hybrid DFT (HSE06) predicts that amorphous gallium zinc oxide (1:1 Ga:Zn) with one O replaced by N (O site with O–Ga bonds of 1.88, 1.88 and 1.97 Å before defect formation, ε$_{F}$ at the CBM, μ = ½E(N$_{2}$) and ½E(O$_{2}$)) (remark: a learned potential made the glass; not checked against measurements, and a related check on crystals missed; a single hole may be bound too weakly; one site in one model) has a formation energy (charge 0) of 4.37 eV.
r²SCAN+rVV10//rev-vdW-DF2 predicts that CFO* on Ir(111) (remark: the same calculation in rev-vdW-DF2 missed its lab check) has a formation energy (against H2O(g), CH4(g), HF(g) and H2(g)) of 1.48 eV.
RPBE//rev-vdW-DF2 gives Ir(cyclo[CH2CH2CHCHCH2CHCHCH]) adsorbed on Al/Ir-terminated IrAl(110) (remark: the same calculation in rev-vdW-DF2 missed its lab check) a formation energy (against Ir(s), CH4(g) and H2(g)) of 9.69 eV.
hybrid DFT (HSE06) gives O interstitial in amorphous InGaZnO$_{4}$ (mean over 3 sites with 1 In + 1 Ga + 2 Zn around the defect's anion, Fermi level at the conduction band minimum, against ½O2) (remark: a learned potential made the glass; not checked against measurements, and a related check on crystals missed) a formation energy (charge -2) of -0.87 eV.